* InGaPSb in Pmm2: GGA-PBEsol E_form -0.12 eV/atom
* TaMoCo2 in Cmmm: AM05 E_form -0.06 eV/atom
* InGaAlP3 in P3m1: PET-MAD-S 1.6 (machine-learned potential) E_form -0.51 eV/atom
* GeSi11 in R3: GGA-PBEsol (remark: doubtful: it includes the strain energy of another functional's geometry) E_form 0.02 eV/atom